Simulation summary

compound & system & method & remark & result \\
\hline
hydroxylated m-ZrO2(001) at a bridging OH coverage of 7.5 nm⁻² & O atom (in C9H21O3Ti; bonded to C and Ti, and to Zr of the surface) of the adsorbed product of the step O-H* + Ti(OiPr)4 → O-Ti(OiPr)3* + iPrOH, 0.93 nm⁻² coverage & r2SCAN ΔSCF on r2SCAN+rVV10 geometries & not checked against measurements; the product may have lower forms & core-level O 1s binding-energy shift (relative to O bonded to C and Ti in gaseous Ti(OiPr)4) -0.17 eV; initial-state part of the O 1s shift (relative to O bonded to C and Ti in gaseous Ti(OiPr)4) 0.91 eV; final-state (screening) part of the O 1s shift (relative to O bonded to C and Ti in gaseous Ti(OiPr)4) -1.08 eV \\
amorphous Al2O3 with an amorphous ZrO2 overlayer & O atom (bonded to 2 Al at 1.80 to 2.07 Å and 1 Zr at 2.07 Å; 3.0 Å from the defect's centre; 0.9 Å into the amorphous Al2O3 from the interface) at interstitial H (charge -1; 3.1 Å into the amorphous Al2O3 from the interface) in a stack & HSE06 ΔSCF & atoms' shifts narrowly missed their lab check; one small model of the interface; includes a wider rearrangement of the stack & core-level O 1s binding-energy shift (relative to the same atom without the defect) -0.18 eV \\